Simulation summary

DFT-r2SCAN run on NbMoSiGe3 in Amm2 finished: lattice parameter along the a axis = 4.702 Å, cell parameter along the b axis = 4.704 Å, unit cell dimension c = 8.257 Å, calculated density = 7.908 g/cm^3, mean distance to the closest neighbouring atom = 2.693 Å, average distance between Nb and its 10 nearest neighbours = 2.722 Å